r2SCAN run on triclinic Sr₂BiV₃O₁₁ in P-1 finished: electrons per atom (filled shells, O 2p) = 4.9, band centre from the valence band top (filled shells, O 2p) = -2.29 eV
r2SCAN+U run on monoclinic Sr₂CrSbO₆ in C2/m finished: electrons per atom (filled shells, O 2p) = 5.2, band centre from the valence band top (filled shells, O 2p) = -2.85 eV
r2SCAN run on tetragonal Ba₂MnPt₄Ga₃ in P-4m2 finished: electrons per atom (filled shells, Ga 4s) = 1.4, band centre from the Fermi level (filled shells, Ga 4s) = -6.53 eV, electrons per atom (filled shells, Ga 4p) = 2.3, band centre from the Fermi level (filled shells, Ga 4p) = -3.28 eV
r2SCAN run on Y2ScRhGa3Sn2 in Amm2 finished: electrons per atom (filled shells, Sn 5p) = 3.0, band centre from the Fermi level (filled shells, Sn 5p) = -3.01 eV
r2SCAN run on trigonal TiNbAlC in P-3m1 finished: electrons per atom (filled shells, Ti 3d) = 2.8, band centre from the Fermi level (filled shells, Ti 3d) = -2.19 eV, electrons per atom (filled shells, Nb 4d) = 4.1, band centre from the Fermi level (filled shells, Nb 4d) = -3.13 eV, electrons per atom (filled shells, Al 3p) = 2.2, band centre from the Fermi level (filled shells, Al 3p) = -2.73 eV
r2SCAN+rVV10 run on AuSb2S2 in P21/m finished: electrons per atom (filled shells, Au 5d) = 9.7, band centre from the Fermi level (filled shells, Au 5d) = -4.33 eV, electrons per atom (filled shells, Sb 5s) = 1.8, band centre from the Fermi level (filled shells, Sb 5s) = -8.95 eV, electrons per atom (filled shells, Sb 5p) = 2.7, electrons per atom (filled shells, S 3p) = 4.6
r2SCAN run on Pd4PtAg3 in C2/m finished: electrons per atom (filled shells, Pd 4d) = 9.4, band centre from the Fermi level (filled shells, Pd 4d) = -2.20 eV, electrons per atom (filled shells, Pt 5d) = 9.2, band centre from the Fermi level (filled shells, Pt 5d) = -2.39 eV, electrons per atom (filled shells, Ag 4d) = 9.8, band centre from the Fermi level (filled shells, Ag 4d) = -4.26 eV
r2SCAN+rVV10 run on triclinic C₁₃H₆F₅NO₂ in P-1 finished: electrons per atom (filled shells, N 2p) = 3.7, band centre from the valence band top (filled shells, N 2p) = -6.42 eV, electrons per atom (filled shells, F 2p) = 5.2, band centre from the valence band top (filled shells, F 2p) = -6.41 eV
r2SCAN run on orthorhombic V₁₂MnAl₃ in Pmmm finished: electrons per atom (filled shells, V 3d) = 4.0, band centre from the Fermi level (filled shells, V 3d) = -1.48 eV, electrons per atom (filled shells, Mn 3d) = 5.7, band centre from the Fermi level (filled shells, Mn 3d) = -2.39 eV, electrons per atom (filled shells, Al 3p) = 2.6, band centre from the Fermi level (filled shells, Al 3p) = -2.66 eV
r2SCAN run on hexagonal CaRh₆Ge₃Sb in P-6m2 finished: electrons per atom (filled shells, Rh 4d) = 8.5, band centre from the Fermi level (filled shells, Rh 4d) = -2.59 eV, electrons per atom (filled shells, Ge 4s) = 1.4, band centre from the Fermi level (filled shells, Ge 4s) = -9.24 eV, electrons per atom (filled shells, Ge 4p) = 2.7, band centre from the Fermi level (filled shells, Ge 4p) = -3.81 eV
r2SCAN run on CaTa3S6 in P63/mcm finished: electrons per atom (filled shells, Ta 5d) = 3.9, electrons per atom (filled shells, S 3p) = 4.6, band centre from the Fermi level (filled shells, S 3p) = -3.88 eV
r2SCAN run on cubic TiCrRuGa in F-43m finished: electrons per atom (filled shells, Ga 4s) = 1.1, band centre from the Fermi level (filled shells, Ga 4s) = -7.76 eV, electrons per atom (filled shells, Ga 4p) = 2.5, band centre from the Fermi level (filled shells, Ga 4p) = -3.63 eV